First-principles data

Within HSE06 ΔSCF on r²SCAN geometries, a Cl–O defect pair (Cl_O–O_i) in α-aluminium oxide (R-3c) (charge -1, atom: Al with 5 O at 1.79 to 2.04 Å and 1 Cl at 2.16 Å, 2.2 Å from the defect) (remark: such values missed their lab check, which had only other elements) is found to have an Al 2p core-level shift (CLS) referenced to the ideal bulk crystal of -0.49 eV.